Within a mean-field microkinetic model on rev-vdW-DF2 (worse than guessing on published processes), thermal CoAl ALD (starting surface: Al/Co-terminated CoAl(110), precursor order: CoH(PF₃)₄, AlH₃(N(CH₃)₃)) (doses: 10 Pa for 2 s then 100 Pa for 10 s, with 5 s purges) (remark: this model missed its lab check; growth from the precursor alone may be false; the cycles deposit an excess of the co-reactant's metal, with solid C favoured; the co-reactant alone keeps depositing its own metal; not yet steady) is found to have a net GPC (Al, 200 °C) of 27000 atoms/nm² and a net GPC (Co, 200 °C) of 0.0083 atoms/nm².

Within a mean-field microkinetic model on r²SCAN+rVV10//rev-vdW-DF2 (worse than guessing on published processes), thermal ALD of CuAl on Al/Cu-terminated η2-CuAl(001) (axes b < c < a) from Cu(dmap)2, then AlH3(N(CH3)3) (doses: 10 Pa for 2 s then 100 Pa for 10 s, with 5 s purges, dmap: 1-dimethylamino-2-propoxide) (remark: this model missed its lab check; growth from the precursor alone may be false; the precursor already loosens a ligand as it lands; the model has no sink for the precursor's carbon, so any that stays limits growth; saturation is unsure, as dense layers rebuild the surface; the cycles deposit an excess of the co-reactant's metal, off the film's composition, with solid Al2O3 favoured; the co-reactant alone keeps depositing its own metal) is found to have a net GPC (Al, 200 °C) of 1000 atoms/nm² and a net GPC (Cu, 200 °C) of 2.3 atoms/nm².

Within a mean-field microkinetic model on rev-vdW-DF2 (worse than guessing on published processes), thermal ALD of NiAl on Al-terminated NiAl(100) from Ni(dmap)2, then Al(N(CH3)2)3, then H2 (doses: 10 Pa for 2 s then 100 Pa for 10 s then 100 Pa for 10 s, with 5 s purges, dmap: 1-dimethylamino-2-propoxide) (remark: this model missed its lab check; growth from the precursor alone may be false; the precursor already loosens a ligand as it lands; the model has no sink for the precursor's carbon, so any that stays limits growth; saturation is unsure, as dense layers rebuild the surface; by-products leave only because the model's crowding weakens their binding; unlimited, CVD-like growth from an endless supply of gas, off the film's composition, with solid C favoured) is found to have a net GPC (Al, 100 °C) of 0.78 atoms/nm² and a net GPC (Ni, 100 °C) of 240 atoms/nm².

thermal ALD of Ni2Al3 on Al-terminated Ni2Al3(10-11) from Ni(PF3)4, then Al(CH3)3, then H2 (doses: 10 Pa for 2 s then 100 Pa for 10 s then 100 Pa for 10 s, with 5 s purges) was studied in a mean-field microkinetic model on optB88-vdW//rev-vdW-DF2 (worse than guessing on published processes) (remark: this model missed its lab check; saturation is unsure, as dense layers rebuild the surface; no growth of Ni2Al3, with solid C favoured; that may be false, as this functional puts deposition too far uphill), where its net GPC (Al, 200 °C) equals 0.00 atoms/nm², its net GPC (Ni, 200 °C) equals 0.00 atoms/nm², its net GPC (Al, 300 °C) equals 0.00 atoms/nm² and its net GPC (Ni, 300 °C) equals 0.00 atoms/nm².